| crystal | space group | method | energy separation ΔE to the next valence band [eV] |
|---|---|---|---|
| Cl4 Cs3 K1 | Cmmm | r2SCAN+rVV10 | 0.00 |
| C16H15Br3S2 | P-1 | r2SCAN+rVV10 | 0.10 |
| C16H14 | C2/c | r2SCAN+rVV10 | 0.00 |
| Ba1 F6 K1 Li1 Zn1 | F-43m | r2SCAN | 0.00 |
| Fr1 H2 K1 | R-3m | r2SCAN+rVV10 | 1.98 |
| CsAlSiO4 | Pna21 | r2SCAN | 0.00 |
| α-K2Cr2O7 | - | r2SCAN | 0.00 |
| B1 La1 S3 | C2/m | r2SCAN | 0.28 |
| As4 Ba4 Ti1 | P42/nmc | r2SCAN+rVV10 | 0.00 |
| C30H22 | P-1 | r2SCAN+rVV10 | 0.43 |
| Cs1 Li6 Nb1 O6 | R-3m | r2SCAN | 0.13 |
| C13H14BrNO3 | C2 | r2SCAN+rVV10 | 0.00 |
| Cd3 Na3 O8 Re1 | R-3m | r2SCAN | 0.10 |
| Ac1 Ag1 O1 Se1 | P4/nmm | r2SCAN | 0.00 |
| Be1 Li6 O4 | P63mc | r2SCAN | 0.00 |
| laurionite (Pb(OH)Cl) | - | r2SCAN | 0.04 |
| Er1 Na3 S6 Tm2 | C2/m | r2SCAN | 0.00 |
| C12H11NO3S2 | P-1 | r2SCAN+rVV10 | 0.03 |
| Be2 H8 K3 Na1 | P-3m1 | r2SCAN | 0.57 |
| Ga1 H3 Li1 | P21/c | r2SCAN | 0.33 |
| C4 Cd1 Mg3 O12 | R32 | r2SCAN | 0.09 |
| Cu1 K2 Se4 Ta1 | Fddd | r2SCAN+rVV10 | 0.00 |
| BaMg(CO3)2 | R-3m | r2SCAN | 0.13 |
| orthorhombic CaSnO3 | - | r2SCAN | 0.00 |